Calculated properties

* reaction Mo((CH3)3CN)Cl* → MoCl* + (CH3)3CN* on Mo(110): harmonic transition-state theory on RPBE//rev-vdW-DF2 (remark: the saddle is mainly another motion than the bond's breaking) log10 of the forward rate constant in s⁻¹ at 200 °C 6.0, log10 of the forward rate constant in s⁻¹ at 300 °C 7.1, log10 of the forward rate constant in s⁻¹ at 400 °C 7.9, lg(k_rev/s⁻¹) at 300 °C, site-normalised, unit coverages 4.4
* CH₂CH* → CH₂* + CH* on Ru(101̄1): harmonic transition-state theory on rev-vdW-DF2 (remark: this method missed its lab check on barriers) log10 of the forward rate constant in s⁻¹ at 200 °C 5.4, log10 of the forward rate constant in s⁻¹ at 300 °C 6.8, log10 of the forward rate constant in s⁻¹ at 400 °C 7.7, lg(k_rev/s⁻¹) at 300 °C, site-normalised, unit coverages -2.5